DFT results

[DFT-r2SCAN] (10-10)-oriented ordered Ba1.5Sr0.5Ge surface in P-62m, #189: E_vac − EF = 1.8 eV
[DFT-r2SCAN] (103)-oriented Ir1 La2 O12 Ta3 surface in P21, #4: surface energy per unit area = 1.4 J m⁻²
[the study of adsorption in HSE06 (starting from r2SCAN's structures)] Ba3Sr4O7 in Immm, (107) surface: Ead of F using HSE06 = 0.65 eV
[DFT-r2SCAN] Cd1 F6 Mg1 Zn1 in P42nm, #102: atomic volume = 12 A^3/atom
[DFT-r2SCAN] Ba3 Ca1 Hf1 Li3 Lu1 O9 in C2221, #20: K0 = 98 GPa
[r2SCAN+rVV10] In1 Se6 Ta2 W1 in P-6, #174: heat of formation = -0.7 eV per atom
[HSEsol] beta-HgS in F-43m, #216: magnetic moment per atom = 0.0 μB/atom
[DFT-HSE06] Se2 Si1 in P-3m1, #164: computed band gap = 1.1 eV [measured: Se2 Si1 (phase not stated): band gap = 2.4 eV]
[DFT-r2SCAN] YSc2Cu6Al3 in C2/m: magnetic moment per atom = 0.0 μB/atom
[r2SCAN+rVV10] As1 Hg1 In1 Se1 in R3m, #160: atomic volume = 29 A^3/atom
[r2SCAN+rVV10] O18 Te1 Tl6 W2 in P321, #150: computed band gap = 1.1 eV
[DFT-r2SCAN] vysotskite (PdS) in P42/m, #84: heat of formation = -0.5 eV per atom [measured: formation enthalpy = -75 kJ/mol]